DFT results

Within r2SCAN+rVV10 and r2SCAN, RhTe6I3 (#167) is found to have a strongest IR peak position of 69 cm⁻¹, an IR intensity of the most intense mode of 610 km/mol, a sum of infrared (IR) band intensities of 2011 km/mol and a highest polar LO phonon frequency of 202 cm⁻¹. Within r²SCAN, Sr3MgPtO6 (#167) is found to have a strongest IR peak position of 579 cm⁻¹, an IR intensity of the most intense mode of 1685 km/mol, a sum of infrared (IR) band intensities of 6140 km/mol and a highest polar LO phonon frequency of 658 cm⁻¹. aluminate sodalite Cd4Al6O12Te was studied in r²SCAN, where its strongest IR peak position equals 824 cm⁻¹, its IR intensity of the most intense mode equals 5841 km/mol, its sum of infrared (IR) band intensities equals 13799 km/mol and its highest polar LO phonon frequency equals 889 cm⁻¹. YAlTiO5 (#55) was studied in r²SCAN, where its strongest IR peak position equals 470 cm⁻¹, its IR intensity of the most intense mode equals 1022 km/mol, its sum of infrared (IR) band intensities equals 8270 km/mol and its highest polar LO phonon frequency equals 866 cm⁻¹. Within r²SCAN, Sm2ThS5 (#62) is found to have a strongest IR peak position of 163 cm⁻¹, an IR intensity of the most intense mode of 853 km/mol, a sum of infrared (IR) band intensities of 4345 km/mol and a highest polar LO phonon frequency of 351 cm⁻¹. C3H8CaNO7P (#4) was studied in r2SCAN+rVV10 and r2SCAN, where its strongest IR peak position equals 2867 cm⁻¹, its IR intensity of the most intense mode equals 2011 km/mol, its sum of infrared (IR) band intensities equals 13425 km/mol and its highest polar LO phonon frequency equals 3522 cm⁻¹. Within r2SCAN+rVV10 and r2SCAN, bismuthinite (Bi2S3) (#62) is found to have a strongest IR peak position of 105 cm⁻¹, an IR intensity of the most intense mode of 1655 km/mol, a sum of infrared (IR) band intensities of 4204 km/mol and a highest polar LO phonon frequency of 305 cm⁻¹. BaPr2Ti3O10 (#63) was studied in r²SCAN, where its strongest IR peak position equals 182 cm⁻¹, its IR intensity of the most intense mode equals 4260 km/mol, its sum of infrared (IR) band intensities equals 24045 km/mol and its highest polar LO phonon frequency equals 879 cm⁻¹. Within r2SCAN+U and HSE06, FeRhTeO6 (#102) is found to have a strongest IR peak position of 634 cm⁻¹, an IR intensity of the most intense mode of 2001 km/mol, a sum of infrared (IR) band intensities of 7278 km/mol and a highest polar LO phonon frequency of 752 cm⁻¹. Ag2BeSiS4 (#82) was studied in r²SCAN, where its strongest IR peak position equals 522 cm⁻¹, its IR intensity of the most intense mode equals 1235 km/mol, its sum of infrared (IR) band intensities equals 3560 km/mol and its highest polar LO phonon frequency equals 569 cm⁻¹. Within r²SCAN, Ba5Zn2(BO3)4F2 (C2/c) is found to have a strongest IR peak position of 1197 cm⁻¹, an IR intensity of the most intense mode of 4007 km/mol, a sum of infrared (IR) band intensities of 15496 km/mol and a highest polar LO phonon frequency of 1373 cm⁻¹. Within r2SCAN+U and HSE06, V2MoSiO6 (#1) is found to have a strongest IR peak position of 564 cm⁻¹, an IR intensity of the most intense mode of 1176 km/mol, a sum of infrared (IR) band intensities of 8725 km/mol and a highest polar LO phonon frequency of 778 cm⁻¹. Within r²SCAN, Ca(HF2)2 (Fddd) is found to have a strongest IR peak position of 1406 cm⁻¹, an IR intensity of the most intense mode of 5819 km/mol, a sum of infrared (IR) band intensities of 11062 km/mol and a highest polar LO phonon frequency of 2002 cm⁻¹. Within r2SCAN+rVV10 and r2SCAN, MgGa2Te3Se (P1) is found to have a strongest IR peak position of 250 cm⁻¹, an IR intensity of the most intense mode of 246 km/mol, a sum of infrared (IR) band intensities of 1466 km/mol and a highest polar LO phonon frequency of 292 cm⁻¹. Ba2CaAs2 (#14) was studied in r2SCAN+rVV10 and r2SCAN, where its strongest IR peak position equals 209 cm⁻¹, its IR intensity of the most intense mode equals 175 km/mol, its sum of infrared (IR) band intensities equals 1240 km/mol and its highest polar LO phonon frequency equals 251 cm⁻¹. InVF3 (Pm-3m) was studied in r2SCAN+U and HSE06, where its strongest IR peak position equals 434 cm⁻¹, its IR intensity of the most intense mode equals 757 km/mol, its sum of infrared (IR) band intensities equals 1445 km/mol and its highest polar LO phonon frequency equals 499 cm⁻¹. Within r²SCAN, BeB2C2 (#59) is found to have a strongest IR peak position of 1266 cm⁻¹, an IR intensity of the most intense mode of 1446 km/mol, a sum of infrared (IR) band intensities of 4157 km/mol and a highest polar LO phonon frequency of 1349 cm⁻¹. Within r2SCAN+rVV10 and r2SCAN, BaAu2GeSeS3 (#1) is found to have a strongest IR peak position of 365 cm⁻¹, an IR intensity of the most intense mode of 305 km/mol, a sum of infrared (IR) band intensities of 1399 km/mol and a highest polar LO phonon frequency of 382 cm⁻¹. Mg5NiO6 (#12) was studied in r2SCAN+U and HSE06, where its strongest IR peak position equals 406 cm⁻¹, its IR intensity of the most intense mode equals 1670 km/mol, its sum of infrared (IR) band intensities equals 7037 km/mol and its highest polar LO phonon frequency equals 703 cm⁻¹. CaZr(AsO4)2 (#119) was studied in r²SCAN, where its strongest IR peak position equals 767 cm⁻¹, its IR intensity of the most intense mode equals 3521 km/mol, its sum of infrared (IR) band intensities equals 9494 km/mol and its highest polar LO phonon frequency equals 955 cm⁻¹. ScPS4 (#2) was studied in r2SCAN+rVV10 and r2SCAN, where its strongest IR peak position equals 599 cm⁻¹, its IR intensity of the most intense mode equals 464 km/mol, its sum of infrared (IR) band intensities equals 2347 km/mol and its highest polar LO phonon frequency equals 628 cm⁻¹. Within r2SCAN+U and HSE06, monoclinic Na3VF6 is found to have a strongest IR peak position of 494 cm⁻¹, an IR intensity of the most intense mode of 452 km/mol, a sum of infrared (IR) band intensities of 2143 km/mol and a highest polar LO phonon frequency of 611 cm⁻¹. Mn3SnO8 (#186) was studied in r2SCAN+U and HSE06, where its strongest IR peak position equals 469 cm⁻¹, its IR intensity of the most intense mode equals 5870 km/mol, its sum of infrared (IR) band intensities equals 11538 km/mol and its highest polar LO phonon frequency equals 782 cm⁻¹. Within r²SCAN, Bi2Si3O9 (#176) is found to have a strongest IR peak position of 957 cm⁻¹, an IR intensity of the most intense mode of 3530 km/mol, a sum of infrared (IR) band intensities of 12845 km/mol and a highest polar LO phonon frequency of 1101 cm⁻¹.